Computed values

Ge₅N₈Si [Pm], (001) biaxial strain, ε_∥ = +1.5%, ε_⊥ = 0; SevenNet-l3i5 (machine-learned potential); total energy per atom referenced to zero strain 6.996 meV atom⁻¹; mean in-plane stress (negative in compression) 5.903 GPa
wurtzite tin monocarbide, +1.5% equibiaxial strain in (0001); PET-MAD-S 1.6 (machine-learned potential); total energy per atom referenced to zero strain 7.278 meV atom⁻¹; mean in-plane stress (negative in compression) 4.712 GPa
FeMnNi [Fmm2], ε_[100] = +2%, uniaxial; MEAM (force field); total energy per atom referenced to zero strain 1.283 meV atom⁻¹; uniaxial stress σ (positive in tension) 1.812 GPa
C₂NbSc [R-3m], -2% equibiaxial strain in (11-20); PET-OMat-S (machine-learned potential); total energy per atom referenced to zero strain 14.79 meV atom⁻¹; mean in-plane stress (negative in compression) -10.20 GPa
AlGa₃O₆ [Cm], -0.5% equibiaxial strain in (100); MACE-MPA-0 (machine-learned potential); total energy per atom referenced to zero strain 0.395 meV atom⁻¹; mean in-plane stress (negative in compression) -1.205 GPa
anatase titanium(IV) oxide, -2% equibiaxial strain in (100); GFN1-xTB (tight binding); total energy per atom referenced to zero strain 3.538 meV atom⁻¹; mean in-plane stress (negative in compression) -3.064 GPa
AgCo₂ [I4/mmm], -2.4% equibiaxial strain in (001); EAM (force field); total energy per atom referenced to zero strain 6.366 meV atom⁻¹; mean in-plane stress (negative in compression) -3.377 GPa
Ba2FeTaO6 [P4/mmm], -4.5% uniaxial strain along [110]; CHGNet 0.3.0 (machine-learned potential) (remark: not the ground state); total energy per atom referenced to zero strain 16.78 meV atom⁻¹; uniaxial stress σ (positive in tension) -8.614 GPa
wurtzite InP [P63mc], +6.75% shear strain between [11-20] and [1-100]; PBE; total energy per atom referenced to zero strain 11.62 meV atom⁻¹; shear component of the stress tensor 2.077 GPa
In3GaSb4 [Cm], -1.5% biaxial strain in the (001) plane; PBE; total energy per atom referenced to zero strain 3.291 meV atom⁻¹; mean in-plane stress (negative in compression) -1.030 GPa
zinc-blende GaP [F-43m], +2% uniaxial strain along [110], other dimensions held; PET-OMat-S (machine-learned potential); total energy per atom referenced to zero strain 3.663 meV atom⁻¹; uniaxial stress σ (positive in tension) 2.786 GPa
Se₅Te₃W₄ [P3m1], ε_[1-100] = -1.5%, uniaxial; PET-OMat-S+D3(BJ) (machine-learned potential); total energy per atom referenced to zero strain 2.294 meV atom⁻¹; uniaxial stress σ (positive in tension) -2.327 GPa
Hf3Nb3CrN7 [Cm], -0.75% biaxial strain in the (010) plane; SevenNet-0 (machine-learned potential); total energy per atom referenced to zero strain 1.463 meV atom⁻¹; mean in-plane stress (negative in compression) -2.752 GPa
AlGa₂InP₄ [P-4m2], ε_[001] = +4.5%, uniaxial; PBEsol; total energy per atom referenced to zero strain 11.44 meV atom⁻¹; uniaxial stress σ (positive in tension) 4.014 GPa
GeO₆Si₂ [C2], +0.5% equibiaxial strain in (001); PBE; total energy per atom referenced to zero strain 0.013 meV atom⁻¹; mean in-plane stress (negative in compression) 0.379 GPa
MgZnO2 [P3m1], +1.6% uniaxial strain along [0001]; PBE; total energy per atom referenced to zero strain 1.129 meV atom⁻¹; uniaxial stress σ (positive in tension) 2.023 GPa
Ge₅Se₆Sn [Pm], -0.5% equibiaxial strain in (001); PBEsol; total energy per atom referenced to zero strain 0.475 meV atom⁻¹; mean in-plane stress (negative in compression) -0.697 GPa
Cu₂InO₄Sc [C2/m], +2% equibiaxial strain in (010); r2SCAN; total energy per atom referenced to zero strain 9.510 meV atom⁻¹; mean in-plane stress (negative in compression) 5.851 GPa
GeN₈Si₅ [Pm], -3% equibiaxial strain in (001); PET-OMAD-S+D3(BJ) (machine-learned potential); total energy per atom referenced to zero strain 26.21 meV atom⁻¹; mean in-plane stress (negative in compression) -13.52 GPa
Ca₃Pb [Pm-3m], -1% equibiaxial strain in (110); PET-OMat-S (machine-learned potential); total energy per atom referenced to zero strain 1.174 meV atom⁻¹; mean in-plane stress (negative in compression) -0.585 GPa
BaNiF4 [Cmc21], +1.5% uniaxial strain along [100], other dimensions held; PET-OMat-S (machine-learned potential); total energy per atom referenced to zero strain 1.418 meV atom⁻¹; uniaxial stress σ (positive in tension) 1.917 GPa
Pd₂SeTe [P-6m2], +1% equibiaxial strain in (11-20); PET-OMAD-S (machine-learned potential); total energy per atom referenced to zero strain 1.045 meV atom⁻¹; mean in-plane stress (negative in compression) 0.850 GPa
HfSSe [P3m1], -0.5% equibiaxial strain in (0001); PBE+D3(BJ); total energy per atom referenced to zero strain 0.614 meV atom⁻¹; mean in-plane stress (negative in compression) -0.792 GPa
orthorhombic magnesium germanium nitride, +1% equibiaxial strain in (001); PET-OMat-S (machine-learned potential); total energy per atom referenced to zero strain 2.339 meV atom⁻¹; mean in-plane stress (negative in compression) 3.043 GPa
SnSiO4 [P2], +2% biaxial strain in the (001) plane, other dimensions held; PBE; total energy per atom referenced to zero strain 1.485 meV atom⁻¹; mean in-plane stress (negative in compression) 1.068 GPa
La₄O₉Y₂ [C2/m], -0.8% equibiaxial strain in (001); LDA; total energy per atom referenced to zero strain 0.829 meV atom⁻¹; mean in-plane stress (negative in compression) -1.099 GPa
α-diiron trioxide, +3% equibiaxial strain in (0001); rigid-ion Morse (force field); total energy per atom referenced to zero strain 20.58 meV atom⁻¹; mean in-plane stress (negative in compression) 11.29 GPa
14H-carborundum [P3m1], (10-10) biaxial strain, ε_∥ = +1.5%, ε_⊥ = 0; Vashishta (force field); total energy per atom referenced to zero strain 7.535 meV atom⁻¹; mean in-plane stress (negative in compression) 7.378 GPa
HfZrSnSe6, sheet, +1.5% biaxial strain in its plane; PBEsol; total energy per atom referenced to zero strain 4.225 meV atom⁻¹; average in-plane stress (tensile positive) 1.101 N/m
ZrSn3S8 [C2/m], +1% uniaxial strain along [010], other dimensions held; optB88-vdW; total energy per atom referenced to zero strain 0.888 meV atom⁻¹; uniaxial stress σ (positive in tension) 1.189 GPa
O3-NaCoO2 [R-3m], +1% uniaxial strain along [1-100]; PET-MAD-S 1.6+D3(BJ) (machine-learned potential); total energy per atom referenced to zero strain 0.781 meV atom⁻¹; uniaxial stress σ (positive in tension) 2.818 GPa
lithium nickel dioxide (LiNiO₂) [P4/mmm], -0.75% equibiaxial strain in (110); SevenNet-0 (machine-learned potential); total energy per atom referenced to zero strain 0.806 meV atom⁻¹; mean in-plane stress (negative in compression) -2.037 GPa